When gaseous SiHMe2Cl (name: chlorodimethylsilane) is calculated with ωB97M-V//ωB97X-D3(BJ), the energy change on structural relaxation of the cation after vertical ionization is -0.66 eV. When a Zn atom (bonded to 4 O; 3.45 Å from the defect) at an O vacancy (charge 0; the missing O was bonded to 1 Ga and 3 Zn; nearest metals Zn at 1.7 Å, Ga at 1.8 Å, Zn at 2.2 Å, Zn at 3.3 Å and Zn at 3.5 Å) in low-density a-InGaZnO4 model with ρ = 5.53 g·cm⁻³ is calculated with r2SCAN (remark: not checked against measurements; a learned potential made the glass; with the core hole its sign may differ), the Zn 1s binding energy shift in the initial-state approximation, relative to the Zn mean in the pristine film is -0.07 eV and the Zn 1s binding energy shift in the initial-state approximation, relative to the same atom without the defect is -0.04 eV. When the point defect Sb_{Ga} in monoclinic Ga2O3 (Ga_oct site, charge state +2, n_def = 1 × 10²⁰ cm⁻³, scattering by free carriers not included) is calculated with PBEsol (partly with r²SCAN force constants) + T-matrix and Boltzmann transport (remark: the same calculation in r2SCAN missed its lab check on dopants that give free carriers), the mode-averaged phonon scattering rate at 1.5 THz due solely to defect-induced mass disorder is 0.34 ns⁻¹, the mode-averaged phonon scattering rate at 2 THz due solely to defect-induced mass disorder is 1.6 ns⁻¹, the mode-averaged phonon scattering rate at 3 THz due solely to defect-induced mass disorder is 17 ns⁻¹, the mode-averaged phonon scattering rate at 4 THz due solely to defect-induced mass disorder is 27 ns⁻¹ and the mode-averaged phonon scattering rate at 6 THz due solely to defect-induced mass disorder is 12 ns⁻¹. When the reaction Mo(C6H6)2 → C12H11Mo* + H* (by C-H scission) at a full inhibitor layer of (dimethylamino)trimethylsilane (bound by SiMe3(NMe2) → SiC5H14N* + ½ H2; 2.0 per nm²) on clean Mo(110) (supercell area 1.54 nm², p_gas = 10 Pa) is calculated with transition-state theory on r²SCAN+rVV10 (remark: not checked against measurements; an unconfirmed saddle; the inhibitors move aside, over an unknown barrier; with estimated vibrations), the Arrhenius activation energy at 250 °C, relative to the adsorbed state is 0.70 eV, the base-10 logarithm of the Arrhenius A factor for reaction from the adsorbed precursor state in s⁻¹ at 250 °C is 11.8, the log10(k/s⁻¹) from the adsorbed state at 250 °C is 5.0 and the log10 of the reverse rate constant in s⁻¹ at 250 °C is 1.6. We ran LDA on polar o-Hf0.5Zr0.5O2 with 6.25% of the cations replaced by Ti (ε = 0% (biaxial), (001) film, Hf15Zr15Ti2O64 SQS supercell, uniform P reversal, spacer and polar layers trading places) (remark: the same calculation in r2SCAN+rVV10 missed its lab check; real films switch at far lower fields) and found that its intrinsic coercive field from the maximum slope of the switching path, forward is 14.0 MV/cm and its E_c (intrinsic, max. path slope, backward) is 13.8 MV/cm. We ran HSE06 on r²SCAN geometries on an O atom (bonded to 2 In and 2 Zn at 1.95 to 2.11 Å) in amorphous In-Ga-Zn-O (In:Ga:Zn = 2:1:1) (defect-free, melt-quenched sample 1) (remark: such values missed their lab check; a learned potential made the glass) and found that its electric quadrupole coupling constant C_Q of the O-17 nucleus is 2.36 MHz. We ran B2GP-PLYP-D3(BJ)//ωB97X-D3(BJ) on the gas-phase ion-pair formation e⁻ + GaMe(AsH3) → Ga(AsH3)⁺ + CH3⁻ + e⁻ (remark: not checked against measurements) and found that its 0 K thermochemical threshold energy is 7.96 eV. We ran HSE06 on the point defect Ga_{Hf} in HfZrO4 in Pc, monoclinic (polar orthorhombic phase, Hf and Zr in alternate (001) planes, charge 0, spin 1/2, about C1 symmetry, nucleus: Hf with 7 O at 2.03 to 2.28 Å, 3.77 Å from the atom with the most spin) (remark: a lower, rearranged state exists; the isotropic part lacks core polarization) and found that its hafnium-177 hyperfine interaction tensor eigenvalue closest to zero is -2.68 MHz, its hafnium-177 hyperfine interaction tensor eigenvalue with the middle absolute value is -2.88 MHz and its hafnium-177 hyperfine interaction tensor eigenvalue farthest from zero is -2.94 MHz. When the conversion of [Al(OH)3(NH2)]⁻ and HF to [AlF(OH)3]⁻ and NH3 in water (non-ionized species at 1 mol·L⁻¹ in pure water, solvent not modeled explicitly) is calculated with ωB97M-V/C-PCM//B3LYP-D4 (remark: checked against only a few measurements; continuum solvation is poor at so high a charge), the ΔG of reaction (25 °C) is -143.7 kJ mol⁻¹. We ran transition-state theory on rev-vdW-DF2//r²SCAN+rVV10 on the reaction [C2H5S]* + HfCl4 → Cl* + [C2H5S]HfCl3 at a full inhibitor layer of ethanethiol (bound by EtSH → C2H5S* + ½ H2; 6.3 per nm²) on clean Ru(0001) (supercell area 1.57 nm², p_gas = 10 Pa) (remark: not checked against measurements; from a constrained structure, not a true saddle; with estimated vibrations) and found that its Arrhenius activation energy at 250 °C, relative to the adsorbed state is 1.82 eV, its log10(k/s⁻¹) from the adsorbed state at 250 °C is -5.5 and its log10 of the reactive sticking coefficient at 250 °C is -20.5. We ran ωB97X-D3(BJ) on gaseous NF2⁻ (singlet, anion of: nitrogen difluoride) and found that its net atomic charge of nitrogen in the Hirshfeld scheme is -0.43 e and its charge on each fluorine atom by Hirshfeld partitioning is -0.29 e. We ran rev-vdW-DF2 on SiIOCH3(ads) on TaSi2(10-12) with Si termination (remark: a pose with a barely broken bond is lower; some starts fell apart, so it may be short-lived) and found that its d(O_ads–Si_surf), shortest is 1.83 Å, its d(Si_ads–Ta_surf), shortest is 2.52 Å, its nearest-neighbour distance from adsorbate Si to surface Si is 2.73 Å, its C-H bond length of the adsorbed species is 1.10 Å, its C-O bond length of the adsorbed species is 1.46 Å and its O-Si bond length of the adsorbed species is 1.90 Å. When an anatase cell of 8 TiO2 units with lanthanum replacing 1 of the titanium atoms and 1 Li in the interstices (relaxed to zero stress, lowest-energy configuration sampled, SG P1, axes as in ideal anatase, a ≤ b) is calculated with PBEsol (remark: the same calculation in PBEsol on the r2SCAN+rVV10 structure missed its lab check), the high-frequency dielectric constant along a is 5.87, the ε_∞ along b is 5.80 and the ε^∞_cc is 5.49. When [Cr(NH3)6]³⁺ in aqueous solution (quartet state, octahedral geometry) is calculated with B3LYP-D4/C-PCM with no outer waters, the d(N–H) of the most positively charged hydrogen is 1.025 Å, the zero-point energy (ZPE) is 618.0 kJ mol⁻¹, the harmonic frequency ω of the symmetric stretching vibration of the bonds around Cr is 445 cm^-1 and the CN of Cr is 6. We ran PBEsol on HSE06 geometries on V_{Hf}–Si_{Hf} in m-HfO2 (charge -3, spin 1/2, about C1 symmetry, nucleus: Si with 4 O at 1.58 to 1.72 Å and 1 Hf at 2.84 Å, part of the defect, 3.41 Å from the atom with the most spin) and found that its spin-up minus spin-down electron count in the atom's Voronoi cell is 0.000 electrons. We ran ωB97M-V//r²SCAN+rVV10 on the reaction O-H* + BCl3 → O-BCl2* + HCl (first ligand exchange) on hydroxylated m-ZrO2(-111) (4.5 bridging OH nm⁻²) (periodic surface cell, 1.33 nm²) (remark: not checked against measurements; other bonds change too) and found that its energy of reaction between isolated reactants and isolated products is -2.58 eV, its E(adsorbed products) − E(separated reactants), before desorption is -3.01 eV and its desorption energy of the gas-phase product is 0.43 eV. We ran rev-vdW-DF2 on Pt_6 cluster on graphene (most stable structure located, not reacted with the substrate) (remark: the same calculation in r2SCAN+rVV10 missed its lab check; the program warned about an electronic state) and found that its binding energy per atom relative to free atoms (positive = bound) is 3.70 eV. We ran r2SCAN on rock salt-type AlN:B (12.5% of cations) (fully relaxed, single Al42B6N48 SQS) (remark: the same calculation in r2SCAN+rVV10 missed its lab check) and found that its energy relative to the wurtzite phase is 432.6 meV per formula unit. When P in place of one Ti atom in the top plane of the Ti(0001) surface is calculated with rev-vdW-DF2 (remark: magnetic, but relaxed without spin), the h_P above the clean-surface top atomic plane is 0.02 Å, the P displacement from the ideal lattice site is 0.03 Å, the P–Ti nearest-neighbour distance is 2.73 Å, the atoms-in-molecules (AIM) charge of phosphorus is -1.63 e and the maximum atomic displacement d_max in the host is 0.16 Å. We ran CCSD(T)//ωB97X-D3(BJ) on the gas-phase dissociative electron attachment e⁻ + AlMe(OMe)2 → Al(OMe)2⁻ + CH3 (remark: not checked against measurements) and found that its 0 K thermochemical threshold energy is 2.08 eV. When a single Ru adatom on the Cu(100) surface alloy with 25 at.% Si in the outermost layer is calculated with r²SCAN+rVV10 (remark: this method missed its lab check on metal adatoms; the adatom is metastable, as it's lower once it enters or rearranges the surface; functionals disagree on its spin; the added element's arrangement is assumed), the E_ads (vs. isolated atom, negative = bound) is -4.369 eV. We ran DD-r²SCAN + one-dimensional multiphonon theory with HSE06 coupling on the point defect Sc_{Si} in quartz (SiO2) in P3221, trigonal (spin magnetic moments of 2 and 1 μB in charge states +1 and 0, respectively, metastable in charge state +1) (remark: the same atoms are lower as another defect; from an extrapolated curve; such values missed their lab check badly, and real capture can be far faster) and found that its direct MPE hole capture cross section at 300 K (initial charge 0) is 4.9e-15 cm². We ran PBEsol ΔSCF on r²SCAN+rVV10 geometries on an N atom (bonded to 2 C and Zr, and to Si of the surface; one of 3 alike) of intact adsorbed Zr(NEtMe)4 on bare CoSi2(111), ending in a Si-Co-Si trilayer (coverage 0.91 per nm²) (remark: not checked against measurements) and found that its core-level N 1s binding-energy shift (relative to N bonded to 2 C and Zr in gaseous Zr(NEtMe)4, after adding the adsorbate-free surface's work function) is 1.34 eV. When a stack of WSe2, MoSe2 and WSe2 (bottom to top) in AbA BcB CbC stacking (sites lettered from the bottom, anions in capitals, strained to a common lattice) is calculated with optB86b-vdW (remark: not checked against measurements), the interplanar spacing across the van der Waals gap between layers 1 and 2 from the bottom is 3.180 Å and the interplanar spacing across the van der Waals gap between layers 2 and 3 from the bottom is 3.181 Å. When CH3CH(a) → CH3C(a) + H(a) on NiAl(110)-Al/Ni is calculated with harmonic transition-state theory on r²SCAN+rVV10//rev-vdW-DF2 (remark: the same calculation in rev-vdW-DF2 missed its lab check on barriers), the log10(k_f/s⁻¹) at 200 °C is 10.8, the log10(k_f/s⁻¹) at 300 °C is 11.3, the log10(k_f/s⁻¹) at 400 °C is 11.6 and the log10 of the reverse rate constant in s⁻¹ at 300 °C, per site at unit coverages is 6.3. We ran RPBE//r²SCAN+rVV10 on the reaction HfCl4 → HfCl3* + Cl* (dissociative adsorption) on InP(110) surface without adsorbates (periodic surface cell, 1.47 nm²) (remark: not checked against measurements) and found that its ΔE_ads before reaction (negative if bound) is -0.06 eV and its E(product) − E(separated reactants) is 0.30 eV. When the reaction SbH3(g) → SbH2* + H* (dissociative adsorption) at two neighbouring top atoms (bare Si and bare Si) on H-terminated Si(111) except at the reaction site (periodic surface cell, 1.15 nm²) is calculated with rev-vdW-DF2//r²SCAN+rVV10 (remark: not checked against measurements), the ΔE_ads before reaction (negative if bound) is -0.84 eV and the E(product) − E(separated reactants) is -2.88 eV. We ran HSE06 (partly with r²SCAN force constants) + T-matrix and Boltzmann transport on the point defect Ga_{Si} in 4H-SiC (4H, hex. Si site, net charge -1, 1E+20 defects/cc, excl. free-carrier scattering, orientation avg.) (remark: the same calculation in r2SCAN missed its lab check on dopants that give free carriers; the defect's scattering is probably a little low; from a small supercell, whose images affect the defect strongly) and found that its drop in κ_lat at T = 300 K is 52 % and its increase in inverse thermal conductivity at 300 K is 2.3 m K/kW. When the gas-phase reaction TiBr4 + H2O → TiBr3(OH) + HBr is calculated with PBE0-D3(BJ) (remark: not checked against measurements; the barrier from the reactants' complex may be much higher), the enthalpy of activation, ΔH‡, at T = 298 K for a single step, with separated reactants as the zero of enthalpy is 39.3 kJ mol⁻¹ and the single-step activation entropy from isolated reactants at T = 298 K, p = 1 bar is -124 J/(mol K). When hydrolytic cleavage of the vanadium–oxygen bond of the V2O5 model compound VO(OH)2-OVO(OH)2 by H2O in an aqueous medium (hydrolysis in pure water, 3 additional explicit water molecules) is calculated with LC-ωPBE-D3(BJ)/SMD//B3LYP-D4 (remark: this method missed its lab check; the change with temperature is unreliable; the metal has fewer neighbors than in many solids, so may react far more easily than its film; the metal may hold too few waters; ωB97M-V's barriers on metals are below measured ones; forms with a further bridge, which can be much lower, were left out), the log10 k (Eyring, per bond, k in s⁻¹, 80 °C, pure water) is 1.5 and the log10 k (Eyring, per bond, k in s⁻¹, 160 °C, pure water) is 1.6. We ran r²SCAN + T-matrix and Boltzmann transport on Sn on Ge's site in rutile GeO2 in P42/mnm (neutral, 1e20 defects/cm³, 300 K, relaxation-time approximation) (remark: this method missed its lab check) and found that its cut-off frequency below which phonon modes account for 50% of the lattice heat conduction is 3.9 THz and its phonon MFP at 50% thermal conductivity accumulation is 71 nm. When the gas-phase reaction Ni(dmamp)2 + H2O → Ni(OH)(dmamp) + Hdmamp (dmamp: 1-dimethylamino-2-methyl-2-propoxo) is calculated with transition-state theory on ωB97M-V//PBE0-D3(BJ) (remark: not checked against measurements; the saddle lies below the separated products; a ground state's spin is unsure; spin-contaminated; the products need a change of spin; the barrier from the reactants' complex may be much higher), the log10(k′/s⁻¹), with k′ the pseudo-first-order rate constant at 100 Pa co-reactant and 200 °C is -1.3, the log10(k′/s⁻¹), with k′ the pseudo-first-order rate constant at 100 Pa co-reactant and 300 °C is -0.7 and the log10(k′/s⁻¹), with k′ the pseudo-first-order rate constant at 100 Pa co-reactant and 400 °C is -0.2.